DFT results

* interstitial hydrogen in amorphous indium gallium zinc oxide (In:Ga:Zn = 4:1:1), averaged over samples, Fermi level at EC, chemical potential from ½H₂: r2SCAN (remark: a learned potential made the glass; the activation energy is too high, to judge by measurements) formation plus migration energy for long-range diffusion, from the lowest-energy site, charge state +1 -0.25 eV